DFT results

HSE06 on r2SCAN geometries predicts that the recoil ejection of HfF5 from the surface of initially clean amorphous HfO2 in which O is replaced by 2 F, 5.0 per square nanometre (kick along the outward normal to the entire HfF5 group with the ligands it shares with neighbours, 1 Hf–F and 4 F–Hf surface bonds, Hf 1.87 Å beneath the top atom, cell area 1.19 nm², 0 K) (remark: not checked against measurements; a learned potential made the glass) has an unrelaxed binding energy of HfF5 (cost of removal as a neutral unit, all atoms fixed) of 13.06 eV.